First-principles data

Within ωB97M-V//r2SCAN+rVV10, the reaction Ga(C2H5)* + F* + Zn(C2H5)2(g) → Ga(C2H5)2* + ZnF(C2H5)(g) at a top Ga atom (originally bonded to 6 F) on GaF3(01-12) (6-fold coordinated site) (periodic surface cell, 2.01 nm² in area) (remark: not checked against measurements; a state may be metastable) is found to have a ligand-uptake reaction energy of 1.36 eV.

The reaction HfI2* + F* + HI(g) → HfI3* + HF(g) at the added Hf atom (originally bonded to 6 F) on HfF4(100) with one added HfF4 unit (periodic surface cell, 1.52 nm² in area) was studied in HSE06-D3(BJ)//r2SCAN+rVV10 (remark: not checked against measurements), where its ligand-uptake reaction energy equals 0.25 eV.

Within ωB97M-V//r2SCAN+rVV10, the reaction Sc(NMe2)2* + F* + HNMe2(g) → Sc(NMe2)3* + HF(g) at a top Sc atom (originally bonded to 6 F) on ScF3(100) at its sixfold site (1.62 nm² cell) (remark: not checked against measurements; a state may be metastable) is found to have a ligand-uptake reaction energy of 2.25 eV.

The reaction Zr(OCH3)3* + F* + Si(CH3)3(OCH3)(g) → Zr(OCH3)4* + SiF(CH3)3(g) at a top Zr atom (originally bonded to 6 F; already out on the surface, 6.4 Å from its lattice site) on fluorinated m-ZrO2(-111), F areal density 18.0 × 10¹⁴ cm⁻² (with surface reconstruction, 1.33 nm² surface cell) was studied in HSE06-D3(BJ)//r2SCAN+rVV10 (remark: not checked against measurements; includes a rearrangement of the surface; the surface has many rebuilt forms, and lower ones may exist; the surface is metastable, as it has a lower form), where its ligand-uptake reaction energy equals -0.50 eV.

Within HSE06-D3(BJ)//r2SCAN+rVV10, the reaction Fe(OCH3)* + CH3OH(g) → Fe(OCH3)2* + H* (on O) at a top Fe atom (originally bonded to 5 O) on bare (01-12) surface of α-Fe2O3 (periodic surface cell, 1.35 nm² in area) (remark: not checked against measurements) is found to have a ligand-uptake reaction energy of -0.71 eV.

Within r2SCAN+rVV10, the reaction Cr(CH3)2* + F* + CH4(g) → Cr(CH3)3* + HF(g) at a top Cr atom (originally bonded to 5 F) on fivefold site on the (01-12) surface of CrF3 (periodic surface cell, 1.27 nm² in area) (remark: not checked against measurements; a state may be metastable; includes a rearrangement of the surface) is found to have a ligand-uptake reaction energy of 3.52 eV.

Within HSE06-D3(BJ)//r2SCAN+rVV10, the reaction Zr* + F* + CH3COOH(g) → Zr(CH3COO)* + HF(g) at the added Zr atom (originally bonded to 6 F) on β-phase ZrF4(100) with a single added ZrF4 unit (periodic surface cell, 1.54 nm² in area) (remark: not checked against measurements) is found to have a ligand-uptake reaction energy of -0.61 eV.

The reaction Ti(NMe2)* + F* + HNMe2(g) → Ti(NMe2)2* + HF(g) at a top Ti atom (originally bonded to 4 O and 2 F) on anatase TiO2(101) fluorinated to 10.3 F per nm² (periodic surface cell, 1.16 nm² in area) was studied in r2SCAN+rVV10 (remark: not checked against measurements; a state may be metastable), where its ligand-uptake reaction energy equals 1.12 eV.

Within ωB97M-V//r2SCAN+rVV10, the reaction Al(NH3)* + NH3(g) → Al(NH3)2* at a top Al atom (originally bonded to 6 F) on (01-12) surface of α-AlF3 at its hexacoordinate site (periodic surface cell, 1.92 nm² in area) (remark: not checked against measurements; a state may be metastable) is found to have a ligand-uptake reaction energy of 0.03 eV.

The reaction Sn(OiPr)3* + iPrOH(g) → Sn(OiPr)4* + H* (on O) at a top Sn atom (originally bonded to 5 O) on clean SnO2(110) (rutile) (periodic surface cell, 1.29 nm² in area) was studied in HSE06-D3(BJ)//r2SCAN+rVV10 (remark: not checked against measurements; a state may be metastable; sensitive to the slab's thickness), where its ligand-uptake reaction energy equals -0.86 eV.

The reaction CaCl2* + NH3(g) → CaCl2(NH3)* at a top Ca atom (originally bonded to 5 O) on bare CaO(100) surface (periodic surface cell, 1.37 nm² in area) was studied in HSE06-D3(BJ)//r2SCAN+rVV10 (remark: not checked against measurements; a state may be metastable), where its ligand-uptake reaction energy equals -0.12 eV.

Within RPBE//r2SCAN+rVV10, the reaction Ga* + Cl* + HBr(g) → GaBr* + HCl(g) at a top Ga atom (originally bonded to 3 N and 2 Cl) on GaN(0001), with three Cl for every four top Ga atoms (1.05 nm² cell) (remark: not checked against measurements; the polar slab has an unscreened field) is found to have a ligand-uptake reaction energy of -0.17 eV.

Within r2SCAN+rVV10, the reaction Hf(dmae)2* + Cl* + Hdmae(g) → Hf(dmae)3* + HCl(g) (dmae = 2-dimethylaminoethoxide) at a top Hf atom (originally bonded to 4 O and 3 Cl) on chlorinated monoclinic HfO2(-111) surface at a Cl coverage of 9.2 nm⁻² (periodic surface cell, 1.31 nm² in area) (remark: not checked against measurements; includes the strain of a crowded layer; may include a rearrangement of the surface) is found to have a ligand-uptake reaction energy of 0.01 eV.

The reaction Cu* + Cl* + iPrOH(g) → Cu(OiPr)* + HCl(g) at a top Cu atom (originally bonded to 4 Cl) on CuCl2(001) (1.67 nm² cell) was studied in RPBE//r2SCAN+rVV10 (remark: not checked against measurements; a lower magnetic state may exist; its electronic state is in doubt), where its ligand-uptake reaction energy equals 1.13 eV.

Within r2SCAN+rVV10, the reaction Si(OCH3)3* + CH3OH(g) → Si(OCH3)4* + H* (on O) at a top Si atom (originally bonded to 4 O) on amorphous SiO2 with 1.4 free OH per nm² (1.45 nm² cell) (remark: not checked against measurements; a state may be metastable; another Si also takes a fifth neighbour, which the equation doesn't show; one patch of a glass that a learned potential made; the site is in a strained three-membered ring; the surface is metastable, as it has a lower form) is found to have a ligand-uptake reaction energy of -0.39 eV.

The reaction Y(HCOO)* + F* + HCOOH(g) → Y(HCOO)2* + HF(g) at a top Y atom (originally bonded to 3 O and 3 F) on bixbyite-structure Y2O3(111) fluorinated to 3.1 F per nm² (periodic surface cell, 1.94 nm² in area) was studied in HSE06-D3(BJ)//r2SCAN+rVV10 (remark: not checked against measurements; a state may be metastable), where its ligand-uptake reaction energy equals 0.10 eV.

Within RPBE//r2SCAN+rVV10, the reaction In(dmae)2* + F* + Hdmae(g) → In(dmae)3* + HF(g) (dmae = 2-dimethylaminoethoxide) at a top In atom (originally bonded to 3 O and 3 F) on fluorinated bixbyite In2O3(111), with 3.4 F per nm² (1.78 nm² cell) (remark: not checked against measurements; a state may be metastable; crowded by its periodic images) is found to have a ligand-uptake reaction energy of 1.18 eV.

The reaction AlCl3(py)* + pyridine(g) → AlCl3(py)2* (py = pyridine) at a top Al atom (originally bonded to 3 O) on bare (0001) surface of α-Al2O3 (periodic surface cell, 1.37 nm² in area) was studied in RPBE//r2SCAN+rVV10 (remark: not checked against measurements; a state may be metastable; crowded by its periodic images), where its ligand-uptake reaction energy equals 0.54 eV.

The reaction Sr* + NH3(g) → Sr(NH3)* at a top Sr atom (originally bonded to 7 F) on (111) surface of SrF2 (periodic surface cell, 1.29 nm² in area) was studied in RPBE//r2SCAN+rVV10 (remark: not checked against measurements), where its ligand-uptake reaction energy equals -0.28 eV.

The reaction Ni(CO)2* + CO(g) → Ni(CO)3* at the added Ni atom (originally bonded to 3 Ni) on Ni(111) with an adatom (1.30 nm² cell) was studied in r2SCAN+rVV10 (remark: not checked against measurements; a ligand lies nearer to the terrace than to the adatom; a state may be metastable), where its ligand-uptake reaction energy equals -1.76 eV.

The reaction Co(N2H4)* + N2H4(g) → Co(N2H4)2* at a top Co atom (originally bonded to 5 Cl) on CoCl2(10-14) (1.49 nm² cell) was studied in rev-vdW-DF2//r2SCAN+rVV10 (remark: not checked against measurements; its electronic state is in doubt), where its ligand-uptake reaction energy equals -1.58 eV.

Within HSE06-D3(BJ)//r2SCAN+rVV10, the reaction Y(CH3)2* + F* + CH4(g) → Y(CH3)3* + HF(g) at the added Y atom (originally bonded to 6 F) on YF3(010) with one added YF3 unit (periodic surface cell, 1.66 nm² in area) (remark: not checked against measurements) is found to have a ligand-uptake reaction energy of 3.12 eV.

Within rev-vdW-DF2//r2SCAN+rVV10, the reaction Zn* + F* + Hhfac(g) → Zn(hfac)* + HF(g) at a top Zn atom (originally bonded to 5 F) on ZnF2(101) (1.32 nm² cell) (remark: not checked against measurements) is found to have a ligand-uptake reaction energy of -0.42 eV.

Within rev-vdW-DF2//r2SCAN+rVV10, the reaction Ni* + F* + HNMe2(g) → Ni(NMe2)* + HF(g) at a top Ni atom (originally bonded to 5 F) on NiF2(110) (1.20 nm² cell) (remark: not checked against measurements) is found to have a ligand-uptake reaction energy of 0.87 eV.